Simulation summary

compound & space group & case & method & remark & result \\
\hline
Au2GeSe3 & Cmc21 & - & LDA & - & direction-averaged hole mass mh (harmonic mean) 0.821 m_e \\
Ag3P11 & Cm & 3 GPa & PBEsol & - & direction-averaged hole mass mh (harmonic mean) 0.316 m_e \\
CSe2 & P42/mnm & - & HLE17 & doubtful & direction-averaged hole mass mh (harmonic mean) 1.380 m_e \\
F & I4/m & - & rev-vdW-DF2 & doubtful & direction-averaged hole mass mh (harmonic mean) 5.691 m_e \\
LaGeNbO6 & P-31c & - & HSE06 & doubtful & direction-averaged hole mass mh (harmonic mean) 1.808 m_e \\
C10H8N2 & P21/c & - & r²SCAN+rVV10 & doubtful & direction-averaged hole mass mh (harmonic mean) 3.795 m_e \\
BiAcK2S4 & P2/m & lattice fixed to that of K2AcBiSe4 & r²SCAN-L & doubtful & direction-averaged hole mass mh (harmonic mean) 1.211 m_e \\
C4O2Se4 & P21/c & +1.5% biaxial strain in the (010) plane, other dimensions held & rVV10 & doubtful & direction-averaged hole mass mh (harmonic mean) 2.695 m_e \\
Hf2SrBaO6 & P4/mmm & - & PBEsol & doubtful & direction-averaged hole mass mh (harmonic mean) 1.214 m_e \\
Al2GaIn2As5 & I-4m2 & - & r2SCAN & - & direction-averaged hole mass mh (harmonic mean) 0.161 m_e; modulus of rigidity (Hill average) 37.86 GPa; Young's modulus (Voigt–Reuss–Hill average) 95.76 GPa; elastic constant C11 126.4 GPa; elastic constant C12 26.45 GPa \\
thoreaulite (SnTa2O6) & - & (010) biaxial strain, ε∥ = -4.5%, ε⊥ = 0 & GLLB-SC & - & direction-averaged hole mass mh (harmonic mean) 1.002 m_e \\
CdB2O3F2 & P31m & - & r²SCAN+rVV10 & - & direction-averaged hole mass mh (harmonic mean) 1.738 m_e \\
C16H22S8 & P-1 & - & r²SCAN+D3(BJ) & doubtful & direction-averaged hole mass mh (harmonic mean) 3.825 m_e \\
AlN & Fm-3m & +1.5% uniaxial strain along [001], other dimensions held & TASK & - & direction-averaged hole mass mh (harmonic mean) 0.615 m_e \\
spinel-type MoLi2O4 & - & - & LDA & doubtful & direction-averaged hole mass mh (harmonic mean) 1.860 m_e \\
Mg3CdO4 & Cmmm & - & r2SCAN & doubtful & direction-averaged hole mass mh (harmonic mean) 1.027 m_e \\